DFT results

At the RPBE//PBE0-D3(BJ) level, the gas-phase reaction SiI2(CH3)2 → SiI2CH2 + CH4 (remark: the same calculation in ωB97M-V missed its lab check on main-group barriers) shows an activation enthalpy ΔH‡ at 298 K, one step of 347.9 kJ mol⁻¹. At the rev-vdW-DF2//PBE0-D3(BJ) level, the gas-phase reaction Al(CH3CH(CH2)CH3)2(CH3O) → Al(CH3CH(CH2)CH3)(CH3O)(CH3) + CH3CHCH2 (remark: the same calculation in ωB97M-V missed its lab check on main-group barriers) shows an activation enthalpy ΔH‡ at 298 K, one step of 138.5 kJ mol⁻¹. According to CCSD(T)//ωB97X-D3(BJ), the gas-phase abstraction Nb(CH3)3Cl2 + H → Nb(CH3)3Cl + HCl (remark: the same calculation in ωB97M-V missed its lab check on activation energies; its basis overbinds saddles with such heavy atoms, so the barrier is probably too low) has an enthalpic barrier at 298 K from infinitely separated reactants along the doublet reaction path of 30.0 kJ mol⁻¹. At the PBE0-D3(BJ) level, the gas-phase reaction TiCl4 + SiH4 → TiHCl3 + SiH3Cl (remark: not checked against measurements) shows a ΔH‡ (298 K), one step, relative to separated reactants of 114.7 kJ mol⁻¹ and a ΔS‡ (298 K, 1 bar), one step, relative to separated reactants of -115 J/(mol K). According to RPBE//PBE0-D3(BJ), the gas-phase reaction CH3OH → HCHO + H2 (remark: the same calculation in ωB97M-V missed its lab check on main-group barriers) has an activation enthalpy ΔH‡ at 298 K, one step of 334.4 kJ mol⁻¹. At the ωB97M-V//PBE0-D3(BJ) level, the gas-phase reaction Rh(EtCp)(cod) → Rh(CH3)(cod) + cyclo[C(CH2)CHCHCHCH] (cod: 1,5-cyclooctadiene) (remark: this method missed its lab check on main-group barriers; the saddle lies below the separated products; a bond opens before this saddle, over an unknown barrier) shows an activation enthalpy ΔH‡ at 298 K, one step of 282.9 kJ mol⁻¹. According to r²SCAN-D4//ωB97X-D3(BJ) (ωB97X-V for some structures), the gas-phase protolysis Ru(C2H5)Cp(CO)2 + HCl → Ru(C2H5)Cl(CO)2 + CpH (remark: the same calculation in ωB97M-V missed its lab check on activation energies; part of the path wasn't followed, so the barrier may be higher; a lower saddle may exist) has a singlet TS enthalpy relative to isolated reactants (T = 298 K) of 101.4 kJ mol⁻¹. At the PBE0-D3(BJ)//ωB97X-D3(BJ) level, the gas-phase addition MoO2I2 + NH3 → MoO(NH2)(OH)I2 (remark: not checked against measurements) shows a singlet TS enthalpy relative to isolated reactants (T = 298 K) of 84.7 kJ mol⁻¹. At the CCSD(T)//PBE0-D3(BJ) level, the gas-phase reaction Sn(OMe)2 → SnH(OMe) + HCHO (remark: not checked against measurements; the saddle lies below the separated products) shows a ΔH‡_298K for a single step of 145.6 kJ mol⁻¹. According to PW6B95-D3(BJ)//ωB97X-D3(BJ), the gas-phase reaction Si(CH3)3(OCH3) + cyclo[OSiH2OSiH2OSiH2OSiH2] → Si(CH3)3(OSiH2OSiH2OSiH2OSiH2OCH3) (second reactant: a molecular model of a siloxane ring of four Si; surface modeled: silica) (remark: not checked against measurements) has a singlet TS enthalpy relative to isolated reactants (T = 298 K) of 90.5 kJ mol⁻¹. According to PBE0-D3(BJ), the gas-phase reaction TeEt2 → TeHEt + C2H4 (remark: not checked against measurements) has a ΔH‡_298K for a single step of 231.9 kJ mol⁻¹ and an activation entropy ΔS‡ at T = 298 K and p = 1 bar for a single step of 10 J/(mol K). According to r²SCAN-D4//ωB97X-D3(BJ), the gas-phase insertion Si(CH3)3(N(CH3)2) + SiH2 → CH3N(CH3)Si(CH3)2SiH2CH3 (remark: the same calculation in ωB97M-V missed its lab check on activation energies) has a singlet TS enthalpy relative to isolated reactants (T = 298 K) of -4.0 kJ mol⁻¹.